{"compound": "SiMe3(NHSiMe3) adsorbed on bare Ru(0001)", "system": "coverage 0.99 per nm², intact", "method": "r2SCAN+rVV10", "remark": "at best metastable, as a reacted form is lower in r2SCAN+rVV10", "net atoms-in-molecules (Bader) charge on the adsorbate [e]": 0.00, "Φ(with adsorbate) − Φ(without adsorbate) [eV]": -1.11}